Computed values

Compound & Symmetry & Functional & Remark & Mean atomic volume [A^3/atom] \\
\hline
Ti-Cu-Ni compound Ti$_{12}$Cu$_3$Ni & I4/mmm & r2SCAN+rVV10 & - & 15.4 \\
W-Rh-Al compound WRhAl$_2$ & Cmmm & PET-OMat-S (machine-learned potential) & doubtful: it relaxed to a cell whose proportions differ from the given one's by over 8% & 14.5 \\
W$_3$S$_2$Te$_2$Se$_2$ & Imm2 & r2SCAN+rVV10 & - & 22.1 \\
Na3Ca3Sb2Bi & P-62m & HSE06 & - & 29.5 \\